Calculated properties

Within r2SCAN, pyrite-type CuS2 is found to have an elastic constant (C11) of 120 GPa, an elastic constant (C12) of 70.0 GPa and an elastic constant (C44) of 47.8 GPa.
Within r2SCAN, orthorhombic Sr2Ca5Sn3N2 in Cmmm is found to have an elastic constant (C11) of 105 GPa, an elastic constant (C12) of 24.2 GPa, an elastic constant (C13) of 26.0 GPa, an elastic constant (C22) of 70.9 GPa, an elastic constant (C23) of 25.0 GPa and an elastic constant (C33) of 98.7 GPa.
orthorhombic Ga2GeO5 in Cmcm was studied in r2SCAN, where its elastic constant (C11) equals 302 GPa, its elastic constant (C12) equals 166 GPa, its elastic constant (C13) equals 184 GPa, its elastic constant (C22) equals 335 GPa, its elastic constant (C23) equals 95.0 GPa and its elastic constant (C33) equals 350 GPa.
tetragonal VMo5B4 in P4/m was studied in r2SCAN, where its elastic constant (C11) equals 585 GPa, its elastic constant (C12) equals 164 GPa, its elastic constant (C13) equals 186 GPa, its elastic constant (C33) equals 557 GPa, its elastic constant (C44) equals 212 GPa and its elastic constant (C66) equals 174 GPa.